Computed values

[revPBE0+SOC] wolframite-type TaScO₄, uniaxial [100] strain of -1%: theoretical Eg (direct) = 6.620 eV
[HSE06] Li2CdSiSe4 (I-4): theoretical Eg (direct) = 3.515 eV